DFT results

| formula | symmetry | case | functional | remark | result |
|---|---|---|---|---|---|
| ScZrP2 | R-3m | Ti substituting for Zr, 1 in 7 | r²SCAN+SOC | - | DOS near E$_F$ (about ±0.4 eV) 0.376 states/eV per atom |
| B$_2$MnW$_2$ | P4/mbm | - | PBEsol | not the ground state | DOS near E$_F$ (about ±0.4 eV) 0.539 states/eV per atom; spin polarisation near the Fermi level 17.48 %; largest single-site spin moment (m$_{max}$) 1.752 μ_B |